| formula | space group | system | theory | E − E(P63/mmc) [meV per atom] |
|---|---|---|---|---|
| w-boron nitride | P6₃mc, no. 186 | - | GFN1-xTB (tight binding) | -92.27 |
| rhombohedral graphite (C) | R-3m | started as C2/m | rev-vdW-DF2 | 0.21 |
| beta-tin germanium | - | - | MACE-MPA-0 (machine-learned potential) | 227.3 |